Within r2SCAN+D3(BJ)-ATM+SOC, C$_{4}$N$_{5}$Se$_{3}$ (P$\bar{1}$, #2) is found to have a theoretical band gap of 0.0 eV.
AgNCO (P2$_{1}$/m, #11) was studied in r2SCAN+D3(BJ), where its theoretical band gap equals 3.4 eV.
Within r2SCAN+D4, β-As$_{2}$Te$_{3}$ (R$\bar{3}$m, #166) is found to have a theoretical band gap of 0.3 eV. In experiments on As2Te3 (monoclinic, C2/m), the band gap is 1.0 eV (0 K).
Sr$_{2}$MoO$_{5}$ (I4mm, #107) was studied in GW (G₀W₀@HSE06), where its theoretical band gap equals 5.5 eV.
Within SCAN+rVV10, In5Ga3As8 (Pm) is found to have a theoretical band gap of 0.0 eV.
Within HSE, Pb$_{4}$ZnSeTe$_{4}$ (R3m, #160) is found to have a theoretical band gap of 1.1 eV.
C$_{9}$H$_{8}$BrNO$_{2}$ (P$\bar{1}$, #2) was studied in HSE06+D3, where its theoretical band gap equals 2.9 eV.
Within vdW-DF2, Ag$_{2}$ZnSnS$_{4}$ (I$\bar{4}$2m, #121) (under 3 GPa) (remark: doubtful: the gap is so narrow that the bands may be crossed or inverted) is found to have a theoretical band gap of 0.1 eV.
Sn2SeTe (Pmn21) (+0.8% uniaxial strain along [100]) was studied in GW (G₀W₀@HSE06), where its theoretical band gap equals 0.8 eV.
BaSrGeAs$_{2}$ (P2$_{1}$, #4) ((001) plane strained biaxially by +1.5%) was studied in r2SCAN0, where its theoretical band gap equals 1.6 eV.
Within HSE, NbWSi2C4 (P3m1) is found to have a theoretical band gap of 0.0 eV.
Mg$_{2}$P$_{2}$O$_{7}$ (P2$_{1}$/c, #14) was studied in GGA-PBEsol, where its theoretical band gap equals 5.5 eV.
HfTa$_{2}$Fe$_{3}$ (P4/mmm, #123) was studied in GGA-PBEsol, where its theoretical band gap equals 0.0 eV.
MgCu$_{2}$SiSSe$_{3}$ (P1, #1) (P1-type order, 67% pairs of dissimilar atoms) was studied in HSE, where its theoretical band gap equals 2.4 eV.
GaSiO$_{3}$ (P$\bar{3}$1m, #162) was studied in LDA, where its theoretical band gap equals 3.8 eV.
CrRuGa (P3m1, #156) was studied in rMGGAC (remark: doubtful), where its theoretical band gap equals 0.0 eV.